Calculated properties

* Hf1 S4 Zr1 in P2/m: PBE+D3(BJ) V/N 22 Å^3/atom
* Ge1 Si1 Zr1(110) surface in F222, slab thickness = 4.4 Å: DFT-LDA workfunction 4.1 eV
* cobalt (Co) in Fm3̄m, (111) surface plane, slab thickness = 10.0 Å: DFT (PBEsol) magnetic moment 1.7 μ_B/atom
* As1 Li1 Mn1(100) surface in P4/nmm, slab thickness = 5.7 Å: DFT (PBE) (remark: not the ground state; doubtful) N(E) within ~0.2 eV of EF 0.391 states/eV per atom, near-EF spin polarization 28.27 %
* Si3 Sn1 in Cmcm, neutral Si on the Sn site, 32-atom supercell, Si-rich conditions: DFT-LDA (remark: doubtful: it includes the strain energy of another functional's geometry) energy of formation 0.5 eV
* O4 Si1 Sn1(100) surface in P4̄2₁m, slab thickness = 6.8 Å: DFT (PBEsol) (remark: doubtful: it includes the strain energy of another functional's geometry) surface energy per unit area 1.3 J/m^2
* Al4 As1 Sb3(112̄0) surface in R3m, slab thickness = 10.7 Å: SCAN VBM depth below vacuum 5.1 eV
* C1 Ge7 in P4̄3m, neutral C vacancy, simulation box of 32 atoms: GFN1-xTB (tight binding) N(E) within ~0.4 eV of EF 0.342 states/eV per atom
* zinc-blende SiGe in F-43m, (110) surface, 3.9 Å film, hydrogen-capped: DFT-LDA VBM depth below vacuum 5.1 eV
* Pt2 S1 Se3(010) surface in Cm, slab thickness = 5.6 Å: DFT (PBEsol) mean nearest-neighbor separation 2.389 angstrom, slab thickness d between the centres of the outermost atoms 3.498 angstrom, closest atom–atom distance 2.274 angstrom
* bcc chromium(111) surface, slab thickness = 7.3 Å: r²SCAN+rVV10 surface energy per unit area 4.1 J/m^2; vs experiment: Cr (Im-3m): mean surface energy = 2.3 J/m² (solid-vapor, at the melting point)
* InGa5Al2P8 in I-4: DFT (PBEsol) V/N 21 Å^3/atom
* hcp copper(112̄0) surface, slab thickness = 5.1 Å: DFT (PBE) workfunction 4.4 eV; vs experiment: Cu (Fm-3m): work function = 4.6 eV (approximate value)
* S1 Se1 Sn1 in P3m1, two-dimensional structure, 5-layer-thick film: PBE+D3(BJ) cleavage energy Ecl 0.3 J/m^2
* beta-GaAlO₃(100) surface, slab thickness = 5.8 Å: HSE06@PBE E_vac − E_CBM 3.3 eV
* W2Mo2S7Se in Cm: PBE+D3(BJ) length of lattice vector a 25.01 angstrom, lattice parameter b 3.168 angstrom, cell parameter along the c axis 5.484 angstrom